Calculated properties

With harmonic transition-state theory on rev-vdW-DF2, we obtain for the reaction Rh(C2H4)2(Cp)* → Rh(C2H4)(Cp)* + C2H4* on Rh(211) precovered with 7.9 NH per nm² (1.78 nm² cell) (remark: this method missed its lab check on clean surfaces' barriers; the layer rearranges into a higher form than its reference, and a lower one may exist; may be too fast, as any rise to the separated fragments isn't counted) a log10 of the forward rate constant in s⁻¹ (200 °C) of 1.7, a log10 of the forward rate constant in s⁻¹ (300 °C) of 3.3 and a log10 of the forward rate constant in s⁻¹ (400 °C) of 4.4.
With r²SCAN, we obtain for a Zn atom (bonded to 4 O at 1.95 to 2.03 Å) in amorphous indium zinc oxide with an atomic In:Zn ratio of 1:3 (non-defective cell, melt-quench realization 6) (remark: such values missed their lab check; a learned potential made the glass) a quadrupole coupling C_Q of ⁶⁷Zn of -20.5 MHz and a field-gradient asymmetry η of 0.82.
Calculations on Ga on Hf's site near the interface of amorphous HfO2 on amorphous InGa3Zn2O8 (5.8 Å into the amorphous HfO2 from interface 2, at a site bonded to 7 O) with HSE (remark: one site in one model) yield a net spin moment (charge state 0) of 1 μB, a length of the Ga atom's shortest bond, to O (charge state 0) of 1.902 Å, an intrinsic atomic orbital (IAO) charge of the Ga atom (charge state 0) of 1.05 e and a largest Hirshfeld spin of one atom, on O (charge state 0) of 0.58 μB.
Calculations on an ordered alloy with Sc on 1 of 8 Ga sites in GaN in P63mc (wurtzite structure, neutral Ga7ScN8 cell of symmetry P3m1) with r²SCAN yield a mean lattice constant a (of the host's cell) of 3.229 Å and a mean lattice constant c (of the host's cell) of 5.217 Å.
Calculations on the aqueous cleavage of the Si-Si bond of SiH(OH)-SiH2 in the ring SiH(OH)(SiH2)5 (a cluster model of amorphous silicon) by F⁻ (with 3 extra explicit water molecules and 1 M etchant, via an associative route) with LC-ωPBE-D3(BJ)/SMD//B3LYP-D4 (remark: this method missed its lab check; the change with temperature is unreliable; rough, as its top isn't a saddle) yield a log10 of the Eyring rate per bond in s⁻¹ (80 °C, 1 mol/L of etchant) of 0.3.
With HSE, we obtain for a Mn_{Zr} center in m-ZrO2 (charge -2, spin 5/2, about C1 symmetry, nucleus: O with 2 Zr at 1.97 to 2.08 Å and 1 Mn at 2.09 Å, 2.09 Å from the atom with the most spin) a net p spin on the atom (in its PAW sphere) of 0.020 electrons.
With r²SCAN+rVV10, we obtain for a 2-atom Sb nanocluster on the (101) face of α-cristobalite SiO2 carrying 2.4 Me3SiO groups/nm² and 2.4 OH groups/nm² (lowest in energy among the heaped or upright isomers) (remark: may include a change of the surface itself; an atom lies within the surface) a shortest Sb-Sb distance within the cluster of 2.48 Å, a shortest distance to a surface H atom of 3.09 Å, a net Bader charge on the cluster of 0.08 e, a net Hirshfeld spin moment on the cluster of 0.0 μB and an adhesion energy against the free cluster frozen in this shape (positive if bound) of 0.34 eV.
Calculations on an O atom (bonded to 3 In and 1 Ga; 2.71 Å from the defect) at interstitial H (charge -1; as H on metal; nearest metals Ga at 1.6 Å, In at 2.0 Å, Zn at 3.0 Å, Ga at 3.1 Å and In at 3.5 Å) in amorphous In-Ga-Zn-O (In:Ga:Zn = 2:3:1) with r²SCAN (remark: not checked against measurements; a learned potential made the glass; usually not the lowest form at this charge; includes a lasting rearrangement of the glass; without the cell's charged background, about 0.2 eV higher per unit of positive charge; with the core hole its sign may differ) yield an initial-state O 1s binding-energy shift (relative to its element's mean in the defect-free film) of 0.55 eV and an initial-state O 1s binding-energy shift (relative to the same atom without the defect) of 0.08 eV.
Calculations on a Pd_{i} center in YAG (Y3Al5O12) (chemical potentials referenced to the elemental phases) with r²SCAN with HSE06 band edges (remark: a lower state may be missing; not checked against measurements) yield a formation energy with Fermi level in mid gap of 6.05 eV and a most stable charge with Fermi level in mid gap of 1 e.
With ωB97M-V without VV10//ωB97X-D3(BJ), we obtain for gaseous Hf(NiPr2)(OMe)3 (name: (diisopropylamido)trimethoxohafnium) a dipole moment of 0.37 D.
With r²SCAN+rVV10 on rescaled r²SCAN geometries, we obtain for the V_Nb–O complex in NbC in #225 (O adjacent to 5 Nb, host C shifted off the regular sites, incl. vacancy formation, μ_O from O2(g), μ_Nb from pure Nb) (remark: not checked against measurements; the defect's cell may have distorted, which slightly raises its energy) a solution energy (without zero-point energy) of 2.18 eV and a solution energy (with zero-point energy from r2SCAN) of 2.19 eV.
With r²SCAN+rVV10, we obtain for the ligand transfer F* + NbCl5 → Cl* + NbFCl4, which hands Cl to the added Zr atom (originally bonded to 6 F) on β-ZrF4(100) with one added ZrF4 unit (1.54 nm² cell) a length of the new Cl-Zr bond in the product of 2.35 Å.
With r²SCAN, we obtain for zinc on the gallium site near the Al2O3/GaN(0001) interface (3.4 Å from the Al2O3/Ga-face GaN(0001) interface (interface 1), on the GaN side) (remark: one site in one model; the same calculation in HSE06 missed its lab check) a transition level above valence band of GaN (0/-1) of 0.21 eV.
With r²SCAN, we obtain for GaP (F-43m) with a substitutional magnesium concentration of 1.5×10²¹ cm⁻³ (6.25% of the gallium sublattice) (periodically doped with neutral impurities, r2SCAN cell parameters from before doping, excluding SOC) (remark: not checked against measurements) a dopant scattering potential for holes (rms matrix element times cell volume, between states 0.81 Å⁻¹ apart and 0.29 eV from the band edge) of 53 eV Å³.
With HSE06 on r²SCAN geometries, we obtain for a Ga atom (bonded to 4 O; to 5 O without the defect; 2.29 Å from the defect) at an O vacancy (charge 0; the missing O was bonded to 3 Ga; nearest metals Ga at 1.4 Å, Ga at 1.6 Å, Ga at 2.3 Å, Ga at 3.1 Å and Ga at 3.6 Å) in amorphous Ga2O3 (remark: such values missed their lab check; a learned potential made the glass) a quadrupole coupling C_Q of ⁷¹Ga of 19.7 MHz.
With HSE06 on r²SCAN+rVV10 geometries, we obtain for a stack of two WSSe monolayers with opposing dipoles (Se-W-S/S-W-Se) in the AbA BcB arrangement (in-plane lattice strained +2% along both axes, site letters run upward, cations lowercase and anions uppercase) (remark: not checked against measurements) a splitting of the top two valence bands at K of 67 meV and a mean electrostatic potential at the upper layer's atoms minus the lower's of -62.4 mV.
With PBE0-D3(BJ)/SMD//B3LYP-D4, we obtain for the aqueous cleavage of the Si-N bond of Si(NHSiH3)(OH)2-NHSiH3 (a cluster model of silicon nitride) by two HF (3 further explicit waters, etchant at 1 mol/L, its parts already together, an alternative to the lowest path found, associative path) (remark: this method missed its lab check; ωB97M-V's Si-N barriers are far below those from measured etch rates) a Gibbs energy barrier at 25 °C (largest rise from the reactants or any minimum reached first) of 51.6 kJ/mol.
Calculations on complex of Hf_Mo and a nearby H adatom in unsupported monolayer 2H-MoTe2 with dielectric-dependent range-separated hybrid r²SCAN (remark: the same atoms are lower as another defect; a charge is only barely stable; such values missed their lab check) yield a transition level above valence band (+1/0) of 0.13 eV, a transition level below conduction band (+1/0) of 1.77 eV and a transition level relative to the vacuum level (+1/0) of -5.26 eV.
With r²SCAN on r²SCAN+rVV10 geometries, we obtain for a P atom (in a molecule with no bond to the surface; bonded to 3 O and C) of intact adsorbed BuPO3H2 on hydroxylated (0001) surface of α-Al2O3 with a bridging OH density of 15.3 nm⁻² (coverage 0.73 × 10¹⁴ cm⁻²) a Bader charge of P (ground state) of 3.52 e, a Bader charge of P (with the core hole, counting its charge) of 2.78 e and an adsorbate's gain of Bader electrons with the core hole (which overstates the charge transfer) of 0.11.
Calculations on a nearest-neighbor Sn_{Hf}–Sn_{Hf} pair in monoclinic HfO2 (charge -1, spin 1/2, about C1 symmetry, nucleus: Sn with 6 O at 2.06 to 2.43 Å, part of the defect and with the most spin) with PBEsol on HSE06 geometries (remark: this charge is never the stable one; the isotropic part lacks core polarization) yield an isotropic ¹¹⁹Sn hyperfine coupling a of -21643 MHz and an axial ¹¹⁹Sn hyperfine coupling b (A∥ = a + 2b) of -61.8 MHz.
Calculations on a C atom (in C10H14CuO4; bonded to 3 H and C; one of 4 alike) of the adsorbed product of the step Cu(acac)2 → Cu(acac)* + acac* on bare Cu(111) (coverage 1.14 per nm²) with r²SCAN on r²SCAN+rVV10 geometries (remark: the product may have lower forms) yield a Bader charge of C (ground state) of 0.06 e and a range of the initial-state C 1s shifts over the like atoms (highest less lowest) of 0.07 eV.
Calculations on rhenium cluster containing 5 atoms, supported on titanium(0001) (lowest-energy isomer identified, without surface reaction) with RPBE (remark: the same calculation in r2SCAN+rVV10 missed its lab check; the slab's magnetism may be an artefact) yield a binding energy per atom against isolated adatoms (positive if bound) of 0.36 eV, an energy to detach one atom as an isolated adatom of 0.59 eV, an energy per atom relative to the bulk metal of 0.79 eV, a binding energy per atom against free atoms (positive if bound) of 6.26 eV and an energy to split into adsorbed clusters of 3 and 2 atoms of 1.06 eV.
Calculations on a Zn atom (neighbours O at 1.93, 1.98 and 2.04 Å; nearest metal Zn at 2.80 Å; 1.58 Å from the defect) at an O vacancy with one H 2.4 Å away (charge 0; as H on metal; the missing O was bonded to 1 Ga and 2 Zn; the metals nearest to the vacant site are Zn at 1.6 Å, Ga at 1.8 Å, Ga at 2.7 Å, Zn at 2.9 Å and Zn at 3.4 Å) in amorphous In-Ga-Zn oxide (In:Ga:Zn = 1:3:6) with LAK on r²SCAN geometries (remark: a learned potential made the glass; this form is never the stable one in HSE06) yield a net s spin on the atom (in its PAW sphere) of 0.070 electrons, a net p spin on the atom (in its PAW sphere) of 0.061 electrons and a net d spin on the atom (in its PAW sphere) of -0.002 electrons.
With r²SCAN on HSE06 geometries, we obtain for a Pd_{Si} center in β-Si3N4 in #176 (charge -3, spin 1/2, about C1 symmetry, nucleus: Pd with 4 N at 2.01 to 2.26 Å and 1 Si at 2.41 Å, part of the defect and with the most spin) a net spin on the atom (in its Voronoi cell) of 0.621 electrons.
With HSE06 on r²SCAN geometries, we obtain for a Ga atom (bonded to 4 O; 3.80 Å from the defect) at interstitial H (charge -1; as a hydroxyl; nearest metals Zn at 2.2 Å, Zn at 2.5 Å, Ga at 2.7 Å, Ga at 2.8 Å and Ga at 3.0 Å) in amorphous gallium zinc oxide with an atomic Ga:Zn ratio of 1:1 (remark: such values missed their lab check; a learned potential made the glass; metals trap two of the electrons) a quadrupole coupling C_Q of ⁷¹Ga of 23.0 MHz.
Calculations on an added S atom (bonded to 2 Al at 2.21 to 2.43 Å and 2 In at 2.46 to 2.47 Å; 0.3 Å into the amorphous Al2O3 from the interface) at an O vacancy with added S (charge 0; 0.3 Å into the amorphous Al2O3 from the interface) in a stack of all-amorphous Al2O3-on-InGaZnO4 stack with PBEsol ΔSCF on HSE06 geometries (remark: atoms' shifts narrowly missed their lab check; one small model of the interface; includes a wider rearrangement of the stack) yield a core-level S 2p3/2 binding energy (on a scale that puts the mean O 1s line of the amorphous Al2O3 at 531 eV, calibrated to one measured line of each element) of 161.94 eV.
Calculations on a Sn_{Ti} center in TiB2 in #191 (element-rich limits at μ_i = μ_i(pure element) or where a vacancy formation energy reaches zero, other compounds neglected) with optB86b-vdW on r²SCAN geometries (remark: not checked against measurements; may not be converged with the cell's size) yield a solution energy (Ti-rich, Sn from bulk Sn) of 7.70 eV and a solution energy (B-rich, Sn from bulk Sn) of 4.41 eV.
Calculations on a nearest-neighbor P_{Si}–C_{Si} pair in 4H-SiC (Si_k–Si_k site pair, M(q = 0) = 1 μ_B, M(q = -1) = 0 μ_B) with HSE (remark: one charge is never the lowest (negative U); such barriers missed their lab check, and real ones can be far lower) yield a classical capture barrier from the configuration-coordinate curves (electron capture at charge 0) of 0.07 eV, a Marcus capture barrier (electron capture at charge 0) of 0.08 eV and a Marcus capture barrier (hole capture at charge -1) of 1.97 eV.
Calculations on a nearest-neighbor Li_{Mg}–B_{Mg} pair in MgO in #225 (charge -1, spin 1/2, about Cs symmetry, nucleus: O with 5 Mg at 1.96 to 2.05 Å, 2.75 Å from the atom with the most spin) with HSE yield a principal ¹⁷O hyperfine value (smallest in size) of -40.9 MHz, a principal ¹⁷O hyperfine value (middle in size) of -40.9 MHz, a principal ¹⁷O hyperfine value (largest in size) of -55.1 MHz and a core-polarization part of the isotropic ¹⁷O hyperfine coupling of 2.93 MHz.
With a mean-field microkinetic model on optB88-vdW//rev-vdW-DF2 (worse than guessing on published processes), we obtain for the Co(acac)2/Si3H8 thermal ALD process for CoSi2 on CoSi2(110) with mixed Co/Si termination (doses: 10 Pa for 2 s then 100 Pa for 10 s, with 5 s purges, acac: acetylacetonate) (remark: this model missed its lab check; the model has no sink for the precursor's carbon, so any that stays limits growth; no growth of CoSi2, with solid C favoured; that may be false, as this functional puts deposition too far uphill) a net Co growth per cycle (100 °C) of 0.00 atoms/nm², a net Si growth per cycle (100 °C) of 0.00 atoms/nm², a net Co growth per cycle (200 °C) of 0.00 atoms/nm², a net Si growth per cycle (200 °C) of 0.00 atoms/nm², a net Co growth per cycle (300 °C) of 0.00 atoms/nm² and a net Si growth per cycle (300 °C) of 0.00 atoms/nm².
Calculations on the removal of one surface atom as Ti(g) on reconstructed C54 TiSi2(001) slab with 0.6 N per nm² adsorbed (in-plane supercell area: 1.57 nm2) with r²SCAN+rVV10 (remark: not checked against measurements; a rebuilt layer, which a real surface needn't reach; an upper bound) yield a removal energy (at the easiest site found, with any ligands taken from the surface) of 6.75 eV.
With RPBE, we obtain for S at the Σ7 (0001) twist grain boundary in hcp Ru (one solute atom per 1.33 nm²) (remark: only its sign in r2SCAN was checked against measurements) a Rice-Wang change in the work of separation per solute atom (negative if embrittling) (solute left where the cleavage finds it) of -1.66 eV.